Task: estimate the r2SCAN meta-GGA result for ZrNb5C5 (C2/m).
Answer: reflectance (450 nm) 46 %, reflectance (550 nm) 53 %, reflectance (633 nm) 53 % and reflectance (650 nm) 52 %

Task: estimate the r2SCAN meta-GGA result for WC-type WN.
Answer: reflectance (450 nm) 37 %, reflectance (550 nm) 58 %, reflectance (633 nm) 83 % and reflectance (650 nm) 85 %

Task: estimate the r2SCAN meta-GGA result for ScIr3B4 (P63/m).
Answer: reflectance (450 nm) 48 %, reflectance (550 nm) 52 %, reflectance (633 nm) 51 % and reflectance (650 nm) 51 %

Q: What does r2SCAN meta-GGA give for Ti3SiC (Pnma)?
A: The reflectance (450 nm) is 45 %, the reflectance (550 nm) is 46 %, the reflectance (633 nm) is 46 % and the reflectance (650 nm) is 47 %.

Q: What does r2SCAN meta-GGA give for Sr2AuGa3Sn4 (P-4m2)?
A: The reflectance (450 nm) is 59 %, the reflectance (550 nm) is 63 %, the reflectance (633 nm) is 59 % and the reflectance (650 nm) is 59 %.

Q: What does r2SCAN meta-GGA give for Y3PtGa3Ge2 (P-62m)?
A: The reflectance (450 nm) is 58 %, the reflectance (550 nm) is 50 %, the reflectance (633 nm) is 52 % and the reflectance (650 nm) is 52 %.

Task: estimate the r2SCAN meta-GGA result for ordered Mg2.5Zn0.5RhIn (P4/mbm).
Answer: reflectance (450 nm) 62 %, reflectance (550 nm) 68 %, reflectance (633 nm) 69 % and reflectance (650 nm) 70 %

Task: estimate the r2SCAN meta-GGA result for BaMg4Ag2 (P42/mnm).
Answer: reflectance (450 nm) 73 %, reflectance (550 nm) 73 %, reflectance (633 nm) 69 % and reflectance (650 nm) 69 %

Q: What does r2SCAN+rVV10 give for BaAg2SnSb2 (P-3m1)?
A: The reflectance (450 nm) is 59 %, the reflectance (550 nm) is 59 %, the reflectance (633 nm) is 60 % and the reflectance (650 nm) is 60 %.

Task: estimate the r2SCAN meta-GGA result for Sr4Ge5Si2 (P2/m).
Answer: reflectance (450 nm) 47 %, reflectance (550 nm) 45 %, reflectance (633 nm) 43 % and reflectance (650 nm) 43 %

Q: What does r2SCAN meta-GGA give for Hf3NiRh2Ga3 (P-62m)?
A: The reflectance (450 nm) is 52 %, the reflectance (550 nm) is 49 %, the reflectance (633 nm) is 51 % and the reflectance (650 nm) is 51 %.

Q: What does r2SCAN meta-GGA give for Zr3CuZn2 (P4/mmm)?
A: The reflectance (450 nm) is 49 %, the reflectance (550 nm) is 54 %, the reflectance (633 nm) is 56 % and the reflectance (650 nm) is 56 %.

Q: What does r2SCAN meta-GGA give for Y2MgRh4Sn3 (P-4m2)?
A: The reflectance (450 nm) is 49 %, the reflectance (550 nm) is 53 %, the reflectance (633 nm) is 51 % and the reflectance (650 nm) is 51 %.

Task: estimate the r2SCAN meta-GGA result for La2Mg6In3 (P-62m).
Answer: reflectance (450 nm) 56 %, reflectance (550 nm) 57 %, reflectance (633 nm) 60 % and reflectance (650 nm) 60 %

Task: estimate the r2SCAN meta-GGA result for CaMnIn5 (P4/mmm).
Answer: reflectance (450 nm) 70 %, reflectance (550 nm) 71 %, reflectance (633 nm) 69 % and reflectance (650 nm) 68 %

Task: estimate the r2SCAN meta-GGA result for FeIr5Al4 (P4/mmm).
Answer: reflectance (450 nm) 47 %, reflectance (550 nm) 45 %, reflectance (633 nm) 47 % and reflectance (650 nm) 48 %

Q: What does r2SCAN meta-GGA give for SrZrNi2As2 (P63/mmc)?
A: The reflectance (450 nm) is 35 %, the reflectance (550 nm) is 41 %, the reflectance (633 nm) is 44 % and the reflectance (650 nm) is 45 %.

Q: What does r2SCAN meta-GGA give for MgHf4Pd15 (P4/mmm)?
A: The reflectance (450 nm) is 64 %, the reflectance (550 nm) is 60 %, the reflectance (633 nm) is 57 % and the reflectance (650 nm) is 56 %.

Task: estimate the r2SCAN+rVV10 result for CoRhSe4 (P2/m).
Answer: reflectance (450 nm) 50 %, reflectance (550 nm) 49 %, reflectance (633 nm) 47 % and reflectance (650 nm) 46 %

Task: estimate the r2SCAN+rVV10 result for Nb2PtS6 (C2/m).
Answer: reflectance (450 nm) 34 %, reflectance (550 nm) 34 %, reflectance (633 nm) 33 % and reflectance (650 nm) 32 %

Q: What does r2SCAN meta-GGA give for NbNi4Zn5 (P4/mmm)?
A: The reflectance (450 nm) is 48 %, the reflectance (550 nm) is 53 %, the reflectance (633 nm) is 59 % and the reflectance (650 nm) is 61 %.

Task: estimate the r2SCAN+rVV10 result for Ho4Sb3 (I-43d).
Answer: reflectance (450 nm) 38 %, reflectance (550 nm) 34 %, reflectance (633 nm) 41 % and reflectance (650 nm) 40 %

Q: What does r2SCAN meta-GGA give for Zr5Si3S (P63/mcm)?
A: The reflectance (450 nm) is 47 %, the reflectance (550 nm) is 49 %, the reflectance (633 nm) is 49 % and the reflectance (650 nm) is 49 %.

Q: What does r2SCAN meta-GGA give for Ca2La2RhPt2 (C2/m)?
A: The reflectance (450 nm) is 45 %, the reflectance (550 nm) is 46 %, the reflectance (633 nm) is 46 % and the reflectance (650 nm) is 46 %.

Q: What does r2SCAN meta-GGA give for Sc6RuPd (I4/mmm)?
A: The reflectance (450 nm) is 45 %, the reflectance (550 nm) is 41 %, the reflectance (633 nm) is 45 % and the reflectance (650 nm) is 46 %.

Task: estimate the r2SCAN meta-GGA result for ordered Hf0.5Ti0.5Mn (P4/mmm).
Answer: reflectance (450 nm) 40 %, reflectance (550 nm) 37 %, reflectance (633 nm) 36 % and reflectance (650 nm) 36 %

Q: What does r2SCAN meta-GGA give for NbW (P4/nmm)?
A: The reflectance (450 nm) is 55 %, the reflectance (550 nm) is 56 %, the reflectance (633 nm) is 59 % and the reflectance (650 nm) is 59 %.

Task: estimate the r2SCAN meta-GGA result for WMo5Rh6 (Cmmm).
Answer: reflectance (450 nm) 66 %, reflectance (550 nm) 66 %, reflectance (633 nm) 66 % and reflectance (650 nm) 66 %

Q: What does r2SCAN+rVV10 give for Ba2AuTe2F2 (P-4m2)?
A: The reflectance (450 nm) is 24 %, the reflectance (550 nm) is 16 %, the reflectance (633 nm) is 15 % and the reflectance (650 nm) is 16 %.

Q: What does r2SCAN meta-GGA give for Mg4InSn5 (P4/mmm)?
A: The reflectance (450 nm) is 82 %, the reflectance (550 nm) is 82 %, the reflectance (633 nm) is 76 % and the reflectance (650 nm) is 76 %.

Task: estimate the r2SCAN meta-GGA result for Pd8Pt2Bi (C2/m).
Answer: reflectance (450 nm) 62 %, reflectance (550 nm) 66 %, reflectance (633 nm) 69 % and reflectance (650 nm) 70 %

Q: What does r2SCAN meta-GGA give for Y3TaPt12 (P4/mmm)?
A: The reflectance (450 nm) is 62 %, the reflectance (550 nm) is 60 %, the reflectance (633 nm) is 56 % and the reflectance (650 nm) is 55 %.